compound	space group	case	functional	calculated VBM–CBM gap [eV]
Cd2HgCl6	C2/m, no. 12	isolated sheet, layer number N = 1	PBEsol+D3(BJ)	2.92